Computed values

Calculations on Sn3Si2 in R3m, rhombohedral with AM05 (remark: doubtful: it includes the strain energy of another functional's geometry) yield an energy of formation of 0.13 eV/atom.

Calculations on Cd6ZnS2Se5 in R3m, rhombohedral with r2SCAN yield a volume of 27.0 Å³/atom.